Computed values

With PET-MAD-S 1.6 (machine-learned potential), we obtain for AlGaP2 (Cm) an atomic volume of 20.8 Å³ per atom.